DFT results

One Cl2 molecule in bridged organosilica glass (SiCOH) with 25% CH2 and 75% O bridges (simulated as Si32C16O48H32) (at the bottleneck of one simulation cell, in a ring of 8 Si, 1 C and 7 O atoms, centered 1.9 Å from the nearest atom of the unperturbed glass, shortest contact Cl–H 2.37 Å) was studied in r²SCAN on r²SCAN+rVV10 geometries (remark: not checked against measurements; the glass is a bond-switching model; for the intact gas, which may also react with the glass; one of the path's saddles is unconfirmed, so the barrier may be too low), where its overall permeation barrier along the optimal minimum-energy path (MEP) through the glass, referenced to the isolated gas species equals 4.34 eV and its diffusion barrier (highest point on the lowest-barrier path through the glass, relative to the lowest-energy site) equals 4.45 eV.

Within PBE0-D3(BJ) on r²SCAN+rVV10 geometries, one Ar atom in Si32P4O74 model of phosphosilicate glass with one phosphorus atom per eight silicon atoms (remark: not checked against measurements; the glass is a bond-switching model) is found to have a median permeation activation energy EP (5 cells, maximum along the most favorable pathway through the glass, measured from the free gas) of 1.08 eV and a median migration energy Em of 5 model cells (deepest site to the peak of the lowest-barrier path across the glass) of 1.31 eV.

Within r²SCAN+rVV10, one NO molecule in hydrogenated amorphous carbon (a-C:H) with 36% H (modelled as C96H54) (at one cell's bottleneck, in a ring of 26 C atoms, centred 1.38 Å from the nearest atom of the undisturbed glass, closest contact N to H 1.56 Å) (remark: not checked against measurements; the glass is a bond-switching model; the search can miss sites where the gas takes an electron or reacts; the barrier is only a lower bound for its path) is found to have an overall permeation barrier along the optimal minimum-energy path (MEP) through the glass, referenced to the isolated gas species of 1.48 eV, a diffusion barrier (highest point on the lowest-barrier path through the glass, relative to the lowest-energy site) of 1.87 eV and a ZPVE contribution to the permeation energy barrier of 0.06 eV.

One He atom in SiO2 glass with six Si atoms per OH group (represented by Si36O75H6) (at the limiting aperture of a single model cell, centered 2.49 Å from the closest atom of the undeformed glass, with a nearest contact of 2.55 Å from diffusant He to network O) was studied in rev-vdW-DF2 on r²SCAN+rVV10 geometries (remark: not checked against measurements; the glass is a bond-switching model), where its overall permeation barrier along the optimal minimum-energy path (MEP) through the glass, referenced to the isolated gas species equals 0.08 eV and its diffusion barrier (highest point on the lowest-barrier path through the glass, relative to the lowest-energy site) equals 0.14 eV.